Task: estimate the r2SCAN meta-GGA result for monoclinic Cu₂YO₄ [C2/c].
Answer: spacing between the uppermost valence band and the next one of like spin 0.86 eV